DFT-r2SCAN gives stannite-type Cu₂HgSnTe₄ (cell and coordinates from the r²SCAN meta-GGA) (remark: without dispersion, so weakly bound layers or chains may lie too far apart; its Fermi surface is small, so slight doping could change this greatly; it has a gap, or nearly one, in some functional, so may be no metal) a ⟨vF⟩ of 3.48 ×10⁵ m/s. r2SCAN + SOC gives BaPdSn₃ (I4mm) (cell and coordinates from the r²SCAN meta-GGA) a ⟨vF⟩ of 8.14 ×10⁵ m/s. DFT-PBEsol predicts that LaRhSn (P-62m) (cell and coordinates from the r²SCAN meta-GGA) has a ⟨vF⟩ of 3.03 ×10⁵ m/s. r2SCAN + SOC predicts that Be₂Zr (P6/mmm) (cell and coordinates from the r²SCAN meta-GGA) (remark: the lattice has imaginary phonons at 295 K in one or more functionals) has a ⟨vF⟩ of 4.85 ×10⁵ m/s.